{"formula": "Cs3Y2PaSe6", "sg": "C2/m", "xc": "r2SCAN+rVV10", "mean Bader basin volume V_Bader of Cs [Å3]": 36.9, "mean Bader basin volume V_Bader of Y [Å3]": 15.8, "mean Bader basin volume V_Bader of Pa [Å3]": 22.4, "mean Bader basin volume V_Bader of Se [Å3]": 36.9}
{"formula": "TiFePd2", "sg": "P4/mmm", "xc": "r2SCAN+SOC", "MCA constant [MJ/m³]": 0.075, "MCA energy [meV per magnetic atom]": 0.027}
{"formula": "Ti2Mn2IrPtAl2", "sg": "P-4m2, No. 115", "xc": "r2SCAN+SOC", "Ir orbital moment for magnetization along the a axis [μB]": 0.007}
{"formula": "amorphous Nb2O5 deposited on 1L-WSe2", "xc": "r2SCAN with hybrid band edges", "remark": "a learned potential made the glass; this method failed its lab check", "CBO (Nb2O5 relative to WSe2) [eV]": -0.69}
{"formula": "PtGa", "sg": "Pnma, No. 62", "xc": "r²SCAN", "V_zz at the Pt nucleus [×10²¹ V/m²]": -35.1, "Pt-site field-gradient asymmetry parameter": 0.06}
{"formula": "Ni0.125Zn0.875TiO3", "sg": "R-3, No. 148", "case": "random-alloy phase", "xc": "r2SCAN+U", "ΔH_mix [meV/atom]": 0.3, "Ω (regular solution model) [eV per shared site]": 0.013, "spin magnetisation per atom [μ_B/atom]": 0.00}
{"formula": "Ca2BiSbO6", "sg": "R3, No. 146", "xc": "r²SCAN", "one-dimensional r.m.s. amplitude of vibration of calcium atoms at 0 K [Å]": 0.047, "one-dimensional r.m.s. amplitude of vibration of bismuth atoms at 0 K [Å]": 0.031, "one-dimensional r.m.s. amplitude of vibration of antimony atoms at 0 K [Å]": 0.030, "one-dimensional r.m.s. amplitude of vibration of oxygen atoms at 0 K [Å]": 0.059}
{"formula": "Hf3RhIr2", "sg": "P4/mmm, No. 123", "case": "193Ir Mössbauer spectroscopy", "xc": "r²SCAN", "Mössbauer quadrupole splitting of iridium [mm/s]": -1.51, "V_zz at the Ir nucleus [×10²¹ V/m²]": -9.80, "Ir-site field-gradient asymmetry parameter": 0.00}